[r2SCAN with HSE06 band edges] WO₃ [#14], O-site Se (SeO), 4e position, CN = 2 (W), average neighbour distance 1.97 Å (remark: a lower state may be missing; a further charge may be stable): minimum stable charge state = 0.00 e
[r2SCAN-D4//ωB97X-D3(BJ)] gas-phase ion-pair formation e⁻ + WO2(OtBu)2 → WO2(OtBu)⁻ + OtBu⁺ (rearranged) + e⁻ (remark: not checked against measurements): thermochemical reaction threshold ΔE(0 K) = 8.88 eV
[r2SCAN] Mo in place of W at the WSi₂(110) (tetragonal) / TiN(111) (Ti-terminated) coincidence interface, lowest-energy site, one solute atom per 0.71 nm², 4:9 surface unit cell match, twist angle 0.2°, TiN strain 1.2% and 0.4% (remark: an idealized interface, with no sites tried inside the TiN): nearest Ti neighbor distance of the Mo solute = 2.53 Å, nearest Si neighbor distance of the Mo solute = 2.57 Å, nearest W neighbor distance of the Mo solute = 3.21 Å, Bader charge of the Mo solute = -0.13 e, m_Hirshfeld of the Mo solute = 0.00 μ_B, Voronoi cell volume of the Mo solute = 14.4 Å^3
[PBE0-D3(BJ)/SMD//B3LYP-D4 with no outer waters] aqueous conversion of [Cu(C5H10NO2S)(H2O)3]⁺ (octahedral, doublet, ligand bound by 1 amine N, 1 carboxyl O and 1 thioether S) to [Cu(C5H10NO2S)(H2O)2]⁺ (square pyramidal, doublet, ligand bound by 1 amine N, 1 carboxyl O and 1 thioether S), balanced by liquid water; ligand, in any protonation state: L-methioninate (remark: not checked against measurements): standard Gibbs energy difference (products − reactants) at 25 °C = -3.8 kJ/mol
[HSE06] beta-Ga2O3 [C2/m], K on Ga's site, charge -1, spin 1/2, on the Ga site with 6 O at a mean 2.00 Å, about C1 symmetry, nucleus: Ga with 4 O at 1.83 to 1.85 Å, 2.91 Å from the atom with the most spin (remark: this charge is never the stable one): ⁶⁹Ga quadrupolar coupling constant CQ = 13.5 MHz, nuclear quadrupole coupling asymmetry η = 0.66, atomic spin population (Voronoi partitioning) = -0.003 electrons, local s-channel spin population (PAW-sphere projection) = -0.001 electrons, local p-channel spin population (PAW-sphere projection) = -0.002 electrons
[TASK on r2SCAN geometries] cadmium-doped c-BN (F-43m) (Cd on 6.25% of B sites, 5.3×10²¹ Cd atoms per cm³), neutral dopants in a periodic supercell, undoped r2SCAN lattice parameters, without SOC (remark: not checked against measurements; its carriers are neither clearly free nor bound; the valence band edge is ill-defined): computed center of gravity of the majority-spin in-gap impurity band relative to the valence-band maximum = 0.28 eV, computed lower edge of the majority-spin in-gap impurity band relative to the VBM = 0.08 eV, computed energy from the top of the valence band to the top of the majority-spin impurity band within the bandgap = 0.63 eV, electron occupancy of the in-gap impurity band in the majority-spin channel = 100 %, Cd contribution to the majority-spin impurity band in the band gap = 19 %, contribution of the atoms neighboring Cd to the majority-spin in-gap impurity band = 43 %
[r2SCAN-D4//ωB97X-D3(BJ)] gas-phase protolysis TiCpCl3 + HI → TiCl3I + CpH (remark: the same calculation in ωB97M-V missed its lab check on transition metals' reaction enthalpies): H(products) − H(reactants) at 298 K = 29.0 kJ/mol
[r2SCAN+rVV10] La-doped antipolar orthorhombic Pbca ZrO₂ with 12.5% La on the cation sites and 3.12% charge-compensating O vacancies on the O sites, in-plane lattice fixed to the polar phase's (111) plane at -2% biaxial strain, most stable orientation of this phase, one Zr₂₈La₄O₆₂ special quasirandom structure: effective coordination number of lanthanum = 7.2, mean bond distance of La to its bonded neighbours = 2.418 Å, effective coordination number of zirconium = 6.6, mean bond distance of Zr to its bonded neighbours = 2.138 Å, effective coordination number of oxygen = 3.3, mean bond distance of O to its bonded neighbours = 2.152 Å
[ωB97X-D3(BJ)] gaseous SiCl2(OH)2: dipole moment = 0.47 D
[HSE06 ΔSCF on r2SCAN geometries] alpha-quartz SiO₂ [#154], complex formed by Si-site Ga and a Cu interstitial (Ga(Si)–Cuᵢ), charge 0, atom: O with 1 Si at 1.61 Å, 1 Ga at 1.87 Å and 1 Cu at 2.01 Å, 1.9 Å from the defect (remark: such values missed their lab check): ΔBE(O 1s) vs. defect-free bulk = -0.75 eV
[HSE06-D3//r2SCAN+rVV10] SiMe2(NMe2)2 adsorbed on bare GaAs(110), coverage 0.74 × 10¹⁴ cm⁻², molecular state (remark: the same calculation in r2SCAN+rVV10 missed its lab check): energy of adsorption, negative when adsorption is favorable = -1.27 eV
[rev-vdW-DF2] the transition state for diffusion of O into the Cu(111) surface, the most weakly bound atom of an adsorbed layer of 5.9 O atoms/nm² (3 per cell), with the others left on the surface, between its most stable site up to 2.15 Å deep and that 2.15 to 4.3 Å deep (remark: the saddle leads to a state with another adatom moved): O z-coordinate relative to the top atoms of the clean slab (positive towards vacuum) = -2.07 Å, d_min(O–Cu) = 1.79 Å, distance from O to its nearest O neighbor in the adlayer = 3.89 Å, Bader charge of the oxygen atom = -0.99 e